Calculated properties

cubic TaNb6Pd [No. 200]
functional: BEEF-vdW
D(E) averaged from about 0.2 eV below to about 0.2 eV above EF: 1.445 states/eV per atom

tetragonal SrLaCo2N2 [No. 115], on the lattice of SrLaRh2N2
functional: PBEsol
D(E) averaged from about 0.2 eV below to about 0.2 eV above EF: 0.781 states/eV per atom
near-EF spin polarization: -26.62 %
highest spin moment of any atom: 0.379 Bohr magnetons